Simulation summary

Compound, Space group, System, Theory, Remark, Result
Sc2HfAlC, P4/mmm, -, MACE-MPA-0 (machine-learned potential), -, formation enthalpy -0.58 eV per atom
MgAuZn2, I4/mmm, in the MgPdZn2 lattice, DFT-HSE06, without LO-TO splitting, highest phonon wavenumber at q = 0 (without LO–TO splitting) 286 cm⁻¹